Calculated properties

* La2Pd4Zn3Sn (P-4m2): r²SCAN real relative permittivity (n² − k²) at 633 nm -9.2, optical dielectric constant (imaginary part, 633 nm) 15
* VOF3 (vanadium(V) oxyfluoride) (Cm): r2SCAN+rVV10 ΔE_hull 15 meV atom⁻¹, energy of cohesion 4.96 eV atom⁻¹, mass per unit volume 3.40 g/cc; vs experiment: VOF3 (phase not stated): density = 2.459 g/cm³ (293 K, pycnometry)
* Mg6AgAu (P-6m2): r²SCAN Ag 4d electron count per atom (filled states) 9.9, DOS-weighted average of E − EF over occupied Ag 4d states -5.34 eV, Au 5d electron count per atom (filled states) 9.8, DOS-weighted average of E − EF over occupied Au 5d states -5.03 eV
* Ni3OF5 (P2_1): r2SCAN+U EFG tensor eigenvalue Vzz for O 16.9 ×10²¹ V/m², (Vxx − Vyy)/Vzz at the O site 0.14, O quadrupolar coupling magnitude 10.5 MHz, highest ν_NQR(O) 3.13 MHz
* Y3BiSb2 (P-3m1): r2SCAN+rVV10 E_form -1.3 eV atom⁻¹
* Mg4FeO5 (P-1): r2SCAN+U electron mass parallel to the a-axis 4.2 m_e
* Ca2FeO4 (I4/mmm): r2SCAN+U first-neighbor distance r(Fe–O) 1.88 Å, first-neighbor distance r(Ca–O) 2.26 Å
* Tl2WO4 (thallium(I) tungstate) (P-3m1): r²SCAN ΔE_hull 10 meV atom⁻¹, energy of cohesion 5.11 eV atom⁻¹, mass per unit volume 7.79 g/cc, energy of formation including the spin-orbit interaction -1.691 eV atom⁻¹; vs experiment: Tl2WO4 (hexagonal): density = 7.854 g/cm³; Tl2WO4 (phase not stated): formation enthalpy = -1159 kJ/mol (298 K)
* KBeScSe3 (Cmcm): r²SCAN K 3p electron count per atom (filled states) 6.0, VBM-referenced center of mass of the occupied K 3p partial DOS -13.64 eV, Sc 3d electron count per atom (filled states) 1.6, Se 4p electron count per atom (filled states) 4.7, VBM-referenced center of mass of the occupied Se 4p partial DOS -2.19 eV
* TlZnInCl4 (P21/m): r2SCAN+rVV10 electron effective mass along the b axis 0.45 m_e, electron mass 14° off the a-axis 0.54 m_e, electron mass 14° off the ab-plane normal 0.77 m_e
* Y6P3TeS2 (C2/m): r²SCAN (remark: metallic, and in good metals electrons carry most of the heat) bulk modulus divided by modulus of rigidity 1.51, longitudinal sound velocity 5.75 km/s, sound velocity vT (shear mode) 3.41 km/s, average sound velocity 3.78 km/s, Debye temperature (ΘD) 393 K, minimal lattice thermal conductivity (k_min) 0.85 W/mK
* Ca2AlMoO5 (Cc): r2SCAN+U C46 -3.1 GPa